First-principles data

DFT-r2SCAN gives AgAsO2 (C2) a C44 of 19.9 GPa, a C55 of 14.9 GPa, a C66 of 19.1 GPa, a C15 of 13.8 GPa, a C25 of 2.6 GPa and a C35 of 0.1 GPa.
r2SCAN+rVV10 gives C4H2N3O4Rb (P21/c) an effective mass of holes in the b direction of 4.6 mₑ.
DFT-r2SCAN predicts that SnScAuS₃ (Pnma) has a hole effective mass along the a axis of 0.29 mₑ, a c-axis hole effective mass of 1.2 mₑ and an effective mass of holes in the b direction of 1.3 mₑ.
DFT-r2SCAN gives Ca2ZnAl7 (P-4m2) a size of the Zn NMR quadrupolar coupling C_Q of 8.08 MHz and a highest-frequency Zn NQR line of 2.42 MHz.
DFT-HSE06 predicts that SnIn₃Tl₃Br₈ (R3̄m) has a calculated electronic band gap of 2.2 eV.
r2SCAN+rVV10 gives the 119Sn Mössbauer parameters of SnHg₂Cs₂I₄ (I4/mmm) a tin isomer shift referenced to SnO₂ or CaSnO₃ of 3.57 mm/s, a Sn Mössbauer ΔE_Q of 0.74 mm/s, a principal component of the electric field gradient at the tin site of -8.93 ×10²¹ V/m² and an EFG asymmetry parameter η at the Sn site of 0.00.
r2SCAN+U predicts that Fe₃YBa₄O₁₂ (P1̄) has a bulk modulus of 109 GPa.
DFT-r2SCAN gives PdCo₂Ta₂ (P4/mbm) a largest local spin moment inside an integration sphere of 0.58 Bohr magnetons, a splitting between spin-up and spin-down bands averaged over the top 1 eV of filled states of 0.059 eV, an average spin splitting within 1 eV above the conduction band minimum of 0.067 eV and a maximum current spin polarization of 32 %.
DFT-r2SCAN predicts that RhSbTe (P2₁3) has an energy above the hull (EAH) of 0.0 meV per atom, a cohesive energy of 3.97 eV atom⁻¹, a D_calc of 8.73 g/cm3 and a formation energy with SOC of -0.546 eV atom⁻¹. When RhSbTe (pyrite type) is measured, the density is 8.96 g/cm³ (298 K, X-ray density).
DFT-r2SCAN predicts that YCrB4-type AlYbB₄ has a mean Yb Bader volume of 12.8 Å3, a mean Al Bader volume of 4.5 Å3 and a mean B Bader volume of 10.5 Å3.
DFT-r2SCAN predicts that Ca4AgAu2 (Cm) has a ρ × λ (worst axis) of 30.9 ×10⁻¹⁶ Ω m².
DFT-r2SCAN predicts that orthorhombic palladium monogermanide has a 400–700 nm absorption cross section per volume of a sphere in water in the small-particle limit of 14 μm²/μm³ and a 700–1350 nm absorption cross section per volume of a sphere in water in the small-particle limit of 5.7 μm²/μm³.
DFT-r2SCAN gives Pd₄CaSr₂Sb₃ (P4̄m2) a Pd 4d electron count per atom (filled states) of 9.5, an E_F-referenced center of mass of the occupied Pd 4d partial DOS of -3.14 eV, a Sb 5s electron count per atom (filled states) of 1.7, an E_F-referenced center of mass of the occupied Sb 5s partial DOS of -9.79 eV, a Sb 5p electron count per atom (filled states) of 4.0 and an E_F-referenced center of mass of the occupied Sb 5p partial DOS of -3.07 eV.
r2SCAN+rVV10 predicts that Be₂BiCsBr₈ (R3̄) has a CBM effective mass of 3.00 mₑ.
DFT-r2SCAN predicts that CrCoKSe₃ (P2₁/m) has a density-of-states mass of conduction electrons of 5.8 mₑ, a N_C (300 K) of 3.5e+20 per cm³, an energy of the next same-spin conduction band above the lowest conduction band of 0.00 eV, an effective hole mass of 0.90 mₑ, an effective hole mass for density of states calculations of 1.8 mₑ and a VB effective density of states at 300 K of 6e+19 per cm³.
DFT-r2SCAN predicts that Zr₅Si₂Se₂ (Cmce) has a Zr 4d electron count per atom (filled states) of 3.2, an E_F-referenced center of mass of the occupied Zr 4d partial DOS of -2.46 eV, a Si 3p electron count per atom (filled states) of 2.9, an E_F-referenced center of mass of the occupied Si 3p partial DOS of -3.47 eV, a Se 4p electron count per atom (filled states) of 4.5 and an E_F-referenced center of mass of the occupied Se 4p partial DOS of -5.23 eV.
r2SCAN+rVV10 gives Al₂Sr₃Sb₄ (C2/c) an Al 3p electron count per atom (filled states) of 2.0, a Sb 5s electron count per atom (filled states) of 1.6, a barycentre of the filled part of the Sb 5s band referenced to the valence band edge E_v of -9.16 eV, a Sb 5p electron count per atom (filled states) of 4.3 and a barycentre of the filled part of the Sb 5p band referenced to the valence band edge E_v of -2.15 eV.
DFT-r2SCAN gives Ga₂₁Ni₁₀Dy₄ (C2/m) a nearest-neighbour bond length d(Ni–Ga) of 2.34 Å and a nearest-neighbour bond length d(Dy–Ga) of 2.86 Å.
r2SCAN+rVV10 gives La₅SrAs₆ (C2/m) a calculated electronic band gap of 0.0 eV.
DFT-r2SCAN predicts that Hf4IrSi (P4/mcc) has a real part of the dielectric function at 633 nm of -1.9 and a dielectric loss factor ε″ at 633 nm wavelength of 20.
r2SCAN+rVV10 predicts that C₁₃H₂₂B₂N₂Zn (P1̄) has a hole mass 2° off the (010) normal of 3.4 mₑ, a hole mass 7° off the a-axis of 15 mₑ and a hole mass 7° off the ab-plane normal of 36 mₑ.
DFT-r2SCAN predicts that ZnCu₅Ge (C2/c) has a hyperbolic window width of 0.00 eV and a mean imaginary part of the interband dielectric function from 800 to 2500 nm of 39.
DFT-r2SCAN predicts that AuPd₄Mg₃ (Pmmm) has a real part of the dielectric function at 633 nm of -8.3 and a dielectric loss factor ε″ at 633 nm wavelength of 16.
r2SCAN+rVV10 predicts that C₁₆H₁₁MnN₄O₃ (P1̄) has a N 2p electron count per atom (filled states) of 3.2, a barycentre of the filled part of the N 2p band referenced to the valence band edge E_v of -5.24 eV, a H 1s electron count per atom (filled states) of 0.6 and a barycentre of the filled part of the H 1s band referenced to the valence band edge E_v of -6.95 eV.